According to HSE06@PBE, a nanosheet of ordered WSe1.5Te0.5 (#31) (number of layers: 2) (remark: doubtful) has an ionization energy of 4.5 eV.